DFT results

According to DFT-r2SCAN, a Si dangling bond back-bonded to three O atoms near the interface of SiO2 on Si0.75Ge0.25(110) strained to Si (4.3 Å into the amorphous SiO2 from interface 2, total charge 0, reaction: Si• + H2O → Si-OH + H) (remark: one path at one site in one model; an end point may not be fully relaxed; r2SCAN's zero-point terms may not suit the hybrids; not checked against measurements) has a saddle-point energy relative to the neutral dangling bond and H2O at infinite separation of 0.02 eV.
According to r2SCAN+rVV10, a Si dangling bond (backed by two Si and one Ge, a centre of the Pb family) near the interface of SiO2 on strained Si0.5Ge0.5(001), lattice-matched in-plane to Si (0.9 Å into the Si0.5Ge0.5 from interface 1, total charge 0, reaction: Si• + H2O → Si-OH + H) (remark: one path at one site in one model; the bonds that change differ from those named; the released atom ends up bonded, not free; may include a change elsewhere in the stack; not checked against measurements) has a saddle-point energy relative to the neutral dangling bond and H2O at infinite separation of 0.49 eV and an energy of the reaction-path end point relative to the neutral dangling bond and H2O at infinite separation of -0.64 eV.